{"formula": "Th3Pt3Sb4", "sg": "R3m, No. 160", "xc": "r2SCAN+rVV10", "calculated Eg [eV]": 0.28}
{"formula": "As2TeSeS", "sg": "P1, No. 1", "xc": "HSE", "calculated Eg [eV]": 1.70}
{"formula": "Fe2NiBe3", "sg": "P63/mmc", "xc": "GGA-PBE", "calculated Eg [eV]": 0.00}
{"formula": "MgAl2Ge2", "sg": "P-3m1, No. 164", "xc": "GGA-PBE", "calculated Eg [eV]": 0.00}
{"formula": "Ba2CaPoO6", "sg": "R-3", "xc": "r2SCANh", "calculated Eg [eV]": 3.29}
{"formula": "KScSn2S6", "sg": "C2/m, No. 12", "xc": "r2SCAN+rVV10", "calculated Eg [eV]": 1.80}
{"formula": "antiperovskite Ca3SnO", "sg": "Pm-3m", "xc": "GGA-PBE", "calculated Eg [eV]": 0.00}
{"formula": "AgTaS2", "sg": "P63/mmc, No. 194", "xc": "HSE", "calculated Eg [eV]": 0.09}
{"formula": "Al2SiO4F2", "sg": "Cm, No. 8", "xc": "r²SCAN", "calculated Eg [eV]": 6.94}
{"formula": "Cu2AuVS4", "sg": "P-42m", "xc": "r²SCAN", "calculated Eg [eV]": 0.84}
{"formula": "Li2PtF6", "sg": "P-31m, No. 162", "xc": "HSE", "calculated Eg [eV]": 4.92}
{"formula": "ScRhS3", "sg": "C2/m", "xc": "HSE", "calculated Eg [eV]": 2.06}
{"formula": "Cs2CuAlCl6", "sg": "I-42m", "xc": "r2SCAN+rVV10", "calculated Eg [eV]": 3.34}
{"formula": "CsC2N3", "sg": "R3, No. 146", "xc": "HSE", "calculated Eg [eV]": 3.48}
{"formula": "Cs5MnO4", "sg": "P-1, No. 2", "xc": "r²SCAN", "calculated Eg [eV]": 1.41}
{"formula": "AgAl2Cl7", "sg": "C2, No. 5", "xc": "HSE", "calculated Eg [eV]": 5.34}
{"formula": "AgSrO2", "sg": "C2/m, No. 12", "xc": "GW (G0W0@r2SCAN)", "calculated Eg [eV]": 1.67}
{"formula": "Li2CdGeO4", "sg": "Pmn21, No. 31", "xc": "r²SCAN", "calculated Eg [eV]": 3.09}
{"formula": "Rb2SmTiSe4", "sg": "R-3m, No. 166", "xc": "r2SCAN+rVV10", "remark": "4f levels left out", "calculated Eg [eV]": 0.71}
{"formula": "GaSi8P", "sg": "R3m, No. 160", "xc": "HSE", "calculated Eg [eV]": 1.20}
{"formula": "SbBO3", "sg": "P21/c, No. 14", "xc": "r²SCAN", "calculated Eg [eV]": 3.94}
{"formula": "K3FeO4", "sg": "Pnma, No. 62", "xc": "r2SCANh", "calculated Eg [eV]": 1.82}
{"formula": "SrMg4PbSb2", "sg": "R-3m", "xc": "HSE", "calculated Eg [eV]": 0.66}
{"formula": "NiU3O10", "sg": "P-1, No. 2", "xc": "r2SCAN+U", "calculated Eg [eV]": 1.87}
{"formula": "KFeO2", "sg": "I-42d, No. 122", "xc": "HSE", "calculated Eg [eV]": 4.62}
{"formula": "Hf2N2Te", "sg": "I4/mmm, No. 139", "xc": "HSE", "calculated Eg [eV]": 0.18}
{"formula": "MoB2O6", "sg": "Pmn21, No. 31", "xc": "HSE", "calculated Eg [eV]": 4.42}
{"formula": "SrFeOS", "sg": "I212121, No. 24", "xc": "r²SCAN", "calculated Eg [eV]": 0.81}
{"formula": "Li2TiO3", "sg": "C2/m", "xc": "GGA-PBE", "calculated Eg [eV]": 3.08}
{"formula": "Sr2BN2Cl", "sg": "Pnma, No. 62", "xc": "r2SCAN+rVV10", "calculated Eg [eV]": 3.18}
{"formula": "AgHfBS4", "sg": "Cmcm", "xc": "HSE", "calculated Eg [eV]": 0.50}
{"formula": "IrO(OH)", "sg": "Pmn21", "xc": "HSE", "calculated Eg [eV]": 3.11}